Calculated properties

With r²SCAN, we obtain for Bi1 Mg3 N1 (space group Pm-3m) (at T = 300 K) a force from third-order IFCs as % of that from second-order IFCs at classical thermal displacements of 15, a 100 × τ_4ph⁻¹/τ_total⁻¹ for heat-carrying modes of 6 and a coherence contribution to lattice thermal conductivity in percent of 5.
With r²SCAN, we obtain for O6 Rh1 Ru1 Sr1 (space group P312) (at T = 600 K) a force from third-order IFCs as % of that from second-order IFCs at classical thermal displacements of 24, a 100 × τ_4ph⁻¹/τ_total⁻¹ for heat-carrying modes of 12 and a coherence contribution to lattice thermal conductivity in percent of 15.
Calculations on Ge1 Si1 Sn2 (space group I-42d) (at T = 300 K) with r²SCAN yield a force from third-order IFCs as % of that from second-order IFCs at classical thermal displacements of 16, a 100 × τ_4ph⁻¹/τ_total⁻¹ for heat-carrying modes of 21 and a coherence contribution to lattice thermal conductivity in percent of 0.00.
With r²SCAN+rVV10, we obtain for Br4 Cs2 I2 Pd1 (space group I4/mmm) (at T = 300 K) a force from third-order IFCs as % of that from second-order IFCs at classical thermal displacements of 23, a 100 × τ_4ph⁻¹/τ_total⁻¹ for heat-carrying modes of 21 and a coherence contribution to lattice thermal conductivity in percent of 26.
With r²SCAN, we obtain for MgGaAlS4 (space group I-4) (at 600 K) a force from third-order IFCs as % of that from second-order IFCs at classical thermal displacements of 24, a 100 × τ_4ph⁻¹/τ_total⁻¹ for heat-carrying modes of 12 and a coherence contribution to lattice thermal conductivity in percent of 3.
Calculations on InGa3O6 (space group Cm) (at 300 K) with r²SCAN yield a force from third-order IFCs as % of that from second-order IFCs at classical thermal displacements of 15, a 100 × τ_4ph⁻¹/τ_total⁻¹ for heat-carrying modes of 11 and a coherence contribution to lattice thermal conductivity in percent of 9.
Calculations on garnet-type Sr3Y2Ge3O12 (at T = 600 K) with r²SCAN yield a force from third-order IFCs as % of that from second-order IFCs at classical thermal displacements of 22, a 100 × τ_4ph⁻¹/τ_total⁻¹ for heat-carrying modes of 9 and a coherence contribution to lattice thermal conductivity in percent of 40.
With r²SCAN, we obtain for O2 Sc1 Se1 Y1 (space group P21/m) (at T = 300 K) a force from third-order IFCs as % of that from second-order IFCs at classical thermal displacements of 15, a 100 × τ_4ph⁻¹/τ_total⁻¹ for heat-carrying modes of 5 and a coherence contribution to lattice thermal conductivity in percent of 3.